Computed values

an O vacancy near the interface of amorphous HfO2 on monolayer WS2, 6.1 Å into the amorphous HfO2 from interface 2, at a site bonded to 3 Hf
functional: r2SCAN+rVV10
remark: one site in one model; one charge is only metastable; the same calculation in HSE06 missed its lab check
transition level above valence band of monolayer WS2 (+1/0): 2.38 eV